Simulation summary

## In₆Ir₄Ba (space group I-42m), (100) facet, 10.5 Å thick
MS-PBEl results
density of states within about 0.2 eV of the Fermi energy: 0.678 states/eV per atom